Computed values

[HSE12s] ordered Ta0.5Nb0.5W3 (space group No. 123), Nb_Ta^×, 32 atoms per supercell: DOS near E_F (about ±0.4 eV) = 0.345 states/eV per atom
[SOGGA] nine-layer rhombohedral barium ruthenium trioxide, Y_Ba (site 2 of 2), on 1 of 6 sublattice sites: DOS near E_F (about ±0.4 eV) = 0.579 states/eV per atom
[DFT-PBEsol] IrNi5 (space group No. 189), Va_Ir^×, 36 atoms per supercell: DOS near E_F (about ±0.4 eV) = 1.557 states/eV per atom, spin polarisation of the electronic states near the Fermi level = -45.21 %, net spin magnetisation per cell = 23.07 μ_B, maximum atom-resolved spin moment = 0.777 μ_B
[rev-vdW-DF2] VMo7 (space group R-3m), Hf substituting for V, 1 in 4: DOS near E_F (about ±0.4 eV) = 0.555 states/eV per atom
[MS1] Sc18Ni6PtAu11 (space group No. 157): DOS near E_F (about ±0.4 eV) = 0.645 states/eV per atom
[r2SCAN+SOC] InSnSb2 (space group R-3m), Mg substituting for In, 1 in 7: DOS near E_F (about ±0.4 eV) = 0.500 states/eV per atom
[r2SCAN+SOC] Y3TaPd12 (space group P4/mmm), neutral Pd vacancy (site 3 of 5), 32-atom cell: DOS near E_F (about ±0.4 eV) = 0.245 states/eV per atom
[DFT-PBEsol] La5Cu2Bi (space group I4/mcm), Sb substituting for Bi, 1 in 4: DOS near E_F (about ±0.4 eV) = 1.275 states/eV per atom
[DFT-PBEsol] Pd5SnP (space group P4/mmm): DOS near E_F (about ±0.4 eV) = 0.406 states/eV per atom
[DFT-HSE06] MgRh4ZnGa2 (space group No. 123), Rh_Zn^×, 32 atoms per supercell: DOS near E_F (about ±0.4 eV) = 0.265 states/eV per atom
[vdW-DF3-opt2] Sc4IrPt2Zn (space group No. 166), Sc_Pt^×, 32 atoms per supercell: DOS near E_F (about ±0.4 eV) = 0.718 states/eV per atom
[EV93] Hf8Au2SiGeC4 (space group Imm2): DOS near E_F (about ±0.4 eV) = 0.441 states/eV per atom
[DFT-PBEsol] Ti6AlSn (space group No. 164): DOS near E_F (about ±0.4 eV) = 1.094 states/eV per atom
[rev-vdW-DF2] Ba3ScZr2O9 (space group No. 164), Sr_Ba (site 2 of 2), on 1 of 6 sublattice sites: DOS near E_F (about ±0.4 eV) = 0.607 states/eV per atom
[DFT-PBEsol] YRhAl4Ge2 (space group No. 166): DOS near E_F (about ±0.4 eV) = 0.274 states/eV per atom
[DFT-r2SCAN] Nb5Ru (space group C2/m), Sc substituting for Nb (site 1 of 3), 1 in 20: DOS near E_F (about ±0.4 eV) = 0.854 states/eV per atom